Calculated properties

Within WC, cubic CdRhTe (space group F-43m, #216) is found to have a D(E) averaged from about 0.2 eV below to about 0.2 eV above E_F of 0.564 states/eV per atom and an average Fermi velocity of 5.541 10⁵ m/s.
Within AM05, monoclinic TiMo4 (space group C2/m, #12) is found to have a D(E) averaged from about 0.2 eV below to about 0.2 eV above E_F of 0.617 states/eV per atom.
Within r²SCAN+D3(BJ), Sb8Se5STe6 (space group Cm) is found to have a minimum first-shell distance around Se of 2.771 Å and a distance from Se to its farthest first-shell neighbor of 2.879 Å.
Within r²SCAN, tetragonal TlHBr2 (space group I4/mcm, #140) is found to have an electron band mass of 0.31 m_0.
trigonal TaMoCo8Al2 (space group P3m1, #156) was studied in SevenNet-l3i5 (machine-learned potential) (remark: without LO-TO splitting), where its maximum zone-center phonon frequency (no LO-TO splitting) equals 363 cm⁻¹.
Within GFN1-xTB (tight binding), MoW3S7Te (space group P3m1) (remark: doubtful: it relaxed to a cell whose proportions differ from the given one's by over 8%) is found to have an elastic stiffness coefficient c13 of 16.31 GPa, an elastic stiffness coefficient c33 of 103.8 GPa, an elastic stiffness coefficient c44 of 13.04 GPa and a Poisson's ratio (Voigt–Reuss–Hill average) of 0.254.
TaNb6Co6 (space group R-3m) was studied in vdW-DF-cx, where its computed E_g equals 0.00 eV.
Y2TaNbO8 (space group P2) was studied in r²SCAN, where its ⟨d⟩ from the Y site to its 8 NNs equals 2.367 Å.